Computed values

Q: What does r²SCAN give for Ru substituting for Si at the coincidence interface of tetragonal MoSi2(110) with Ti-terminated TiN(111) (most stable site, one solute atom per 0.71 nm², matched at 4:9 surface cells, rotated by 0.1°, TiN strained by 0.9% and 0.6%) (remark: an idealized interface, with no sites tried inside the TiN; may not be fully relaxed)?
A: The Ru solute Voronoi volume is 14.4 Å^3.